Calculated properties

compound; space group; theory; mass density [g/cm3]; signed distance to the hull of all other phases (positive above) [meV/atom]; atomization energy per atom [eV atom⁻¹]; DOS at the Fermi level [per eV per atom]
Mn2IrBe3; #194; r2SCAN; 8.12; 69; 4.54; 0.34